Computed values

crystal, space group, theory, calcium 3d density of states at the Fermi energy per eV per calcium atom, rhodium 4d density of states at the Fermi energy per eV per rhodium atom, gallium 4s density of states at the Fermi energy per eV per gallium atom, gallium 4p density of states at the Fermi energy per eV per gallium atom, silicon 3p density of states at the Fermi energy per eV per silicon atom
calcium rhodium gallium silicide CaRh₂GaSi, P4/nmm, r2SCAN meta-GGA, 0.21, 0.31, 0.058, 0.38, 0.21